DFT results

Q: What does DFT (r2SCAN) give for an O atom (bonded to 2 In, 1 Ga and 1 Zn; 2.63 Å from the defect) at an O vacancy (charge +2; the missing O was bonded to 1 In, 1 Ga and 2 Zn; nearest metals Ga at 1.9 Å, In at 2.1 Å, Zn at 2.5 Å, Zn at 2.5 Å and In at 3.7 Å) in amorphous InGaZnO4 cooled from the melt at 3 K/ps (remark: such values missed their lab check; a learned potential made the glass; the sign means little, as η is near 1)?
A: The NQCC C_Q for ¹⁷O is 3.40 MHz and the electric-field-gradient (EFG) asymmetry η is 0.98.